Calculated properties

SrAgBrCl2 in P21/m; r2SCAN+rVV10; formation energy per atom: -1.81 eV/atom
triclinic Ag$_2$Cl$_{13}$ in P$\bar{1}$; r2SCAN+rVV10; formation energy per atom: -0.29 eV/atom
monoclinic Na$_3$Bi$_2$NpSe$_6$ in C2/m; r2SCAN+rVV10; formation energy per atom: -1.15 eV/atom
Ag2HgZnF6 in P21/c; r2SCAN; formation energy per atom: -1.71 eV/atom
tetragonal SrYIn in I4/mmm; r2SCAN; formation energy per atom: -0.42 eV/atom
tetragonal WSi in P4/nmm; r2SCAN; formation energy per atom: -0.23 eV/atom
Cs3RbW2S8 in P-3m1; r2SCAN+rVV10; formation energy per atom: -1.14 eV/atom
K4AuBi in C2/c; r2SCAN; formation energy per atom: -0.42 eV/atom